First-principles data

Within ωB97M-V//r2SCAN+rVV10, the reaction Mg(SCH3)* + CH3SH(g) → Mg(SCH3)2* + H* (on O) at a top Mg atom (originally bonded to 5 O) on bare MgO(100) (1.41 nm² cell) (remark: not checked against measurements; a state may be metastable) is found to have a reaction energy for uptake of the ligand of -0.19 eV.

the oxidative attack of H2O2 on the Si–Si bond of the SiGe model cluster SiF3-Si(SiH3)(GeH3)2 in aqueous solution (3 further explicit waters, etchant at 1 mol/L, multistep oxidation) was studied in ωB97M-V/SMD//B3LYP-D4 (remark: this method missed its lab check), where its ΔG‡ component at 25 °C from the electronic energy in vacuum equals -6.0 kJ/mol, its solvation part of ΔG_act (continuum model, T = 25 °C) equals 9.7 kJ/mol, its ZPE contribution to ΔG‡ at 25 °C equals 1.9 kJ/mol, its ΔH_therm contribution to ΔG‡(25 °C) equals -3.0 kJ/mol and its −TΔS‡ at 25 °C equals 62.6 kJ/mol.

A primary Sb recoil in antimony telluride (tetradymite structure, bonded to 6 Te, 140-atom cell at 0 K, at r2SCAN+rVV10's lattice, kicked about 3° off the line of one of its bonds, away from that neighbour, 3° from pointing at a bonded neighbour, 127° from the c axis, on a line that passes 0.2 Å from the Te atom 3.2 Å ahead, one trajectory after a recoil of 22.6 eV) was studied in HSE06 on r2SCAN geometries (remark: not checked against measurements), where its trajectory maximum of E_pot − E_pot(perfect crystal) equals 12.03 eV.

Within DFT (r2SCAN), an O atom (bonded to 3 In; 3.46 Å from the defect) at an O vacancy holding two H (charge 0; as two H on metals; the missing O was bonded to 3 In; nearest metals In at 2.0 Å, In at 2.1 Å, In at 2.2 Å, In at 3.3 Å and Zn at 3.3 Å) in amorphous In-Zn mixed oxide with a molar In-to-Zn ratio of 5:1 (remark: not checked against measurements; a learned potential made the glass; with the core hole its sign may differ) is found to have an O 1s XPS binding energy shift (initial-state approximation) referenced to the mean of all O sites in the defect-free film of 0.02 eV and a defect-induced initial-state shift in the O 1s binding energy of the same atom of 0.08 eV.

Within RPBE//rev-vdW-DF2, the reaction Rh(C2H4)2(acac)* → Rh(C2H4)2* + acac* on Rh(111) precovered with 10.2 H per nm² (1.57 nm² cell, acac: acetylacetonate) (remark: any barrier to entering the layer is left out) is found to have an apparent activation energy relative to the gas-phase reactant of 1.28 eV.

one adsorbed Co atom on a (111)-oriented Pt substrate compressed by 3% along both in-plane directions was studied in RPBE (remark: not checked against measurements), where its adatom migration barrier for hopping in the most favorable direction equals 0.163 eV.

Within DFT (r2SCAN), a hydroxyl's H at interstitial H (charge -1; with two electrons trapped on metals) in amorphous In-Zn mixed oxide with a molar In-to-Zn ratio of 2:1 (remark: such values missed their lab check, which had only other elements; a learned potential made the glass; most sites may ionize in a larger cell; some sites aren't minima in HSE06; most sites include a lasting rearrangement of the glass; most sites are probably less stable than at charge +1) is found to have a site-averaged ²H NMR quadrupolar coupling magnitude C_Q (33 sites) of 0.248 MHz, a minimum magnitude of the ²H quadrupolar coupling constant C_Q over 33 sites of 0.196 MHz, a max abs(C_Q) for ²H over 33 sites of 0.306 MHz, a 1σ dispersion in the magnitude of C_Q (e²qQ/h) for ²H over 33 sites of 0.027 MHz, a ⟨abs(C_Q)⟩ of ²H over 6 sites whose O is bonded to 2 In of 0.250 MHz and an absolute ²H quadrupole coupling constant C_Q, averaged over the 7 sites where the attached O is coordinated by 2 In and 1 Zn of 0.248 MHz.

Within r2SCAN+rVV10, wurtzite AlN with Ca on 8.33% of the cation sites and Ti on 8.33% of the cation sites ((0001) film at -3% biaxial strain, one quasi-random Al40Ca4Ti4N48 cell, uniform polarization reversal through the layered hexagonal structure) is found to have a mean displacement of the anion sublattice relative to the cation sublattice of 1.282 Å and a Z* of an anion averaged over its travel of -2.92 e.

the reaction Ru(acac)3* → Ru(CH3C(O)CC(CH3)O)(acac)2* + H* on Al-terminated RuAl(100) precovered with 2.5 CH3 per nm² (1.61 nm² cell, acac: acetylacetonate) was studied in harmonic transition-state theory on r2SCAN+rVV10//rev-vdW-DF2 (remark: the same calculation in rev-vdW-DF2 missed its lab check on clean surfaces' barriers; may be too fast, as any rise to the separated fragments isn't counted), where its lg(k_fwd/s⁻¹) at 200 °C equals -9.4, its lg(k_fwd/s⁻¹) at 300 °C equals -5.5 and its lg(k_fwd/s⁻¹) at 400 °C equals -2.9.

Within DFT (r2SCAN), Bi_Cd in zinc-blende cadmium telluride (in its lowest form at each charge) (remark: not checked against measurements) is found to have a relaxation volume of the defect with charge +1, electron chemical potential at the VBM of 23.8 Å³, a relaxation volume for q = +1, EF at the CBM of 36.5 Å³, a sensitivity of the defect formation energy to biaxial tensile strain in the (001) plane, charge state +1, electron chemical potential at the VBM of -39 meV/% and a strain derivative of the defect formation energy under uniaxial tension along [110], charge state +1, Fermi level at the VBM of -20 meV/%.

the aqueous cleavage of the Si-O bond of Si(OH)3-OSiH3 (a cluster model of SiO2) by water (helped by H3PO4) (3 further explicit waters, etchant at 1 mol/L, associative path) was studied in ωB97M-V/SMD//B3LYP-D4 (remark: this method missed its lab check; the change with temperature is unreliable), where its log10 of the reaction rate per bond in 1/s from the Eyring equation at 80 °C with 1 M etchant equals -1.2 and its log10 of the reaction rate per bond in 1/s from the Eyring equation at 160 °C with 1 M etchant equals -0.7.

Within hybrid DFT (HSE06), Ba_Zr in monoclinic zirconia (P2_1/c) (charge -1, spin 1/2, about C1 symmetry, nucleus: Zr with 7 O at 2.01 to 2.74 Å, 2.74 Å from the atom with the most spin) (remark: this charge is never the stable one; the isotropic part is numerically unsure by about 3 MHz; the isotropic part lacks core polarization) is found to have a zirconium-91 principal hyperfine coupling (smallest in magnitude) of 9.41 MHz, a ⁹¹Zr hyperfine interaction tensor eigenvalue of second-largest magnitude of 9.93 MHz and an A(⁹¹Zr) principal value (largest in magnitude) of 10.6 MHz.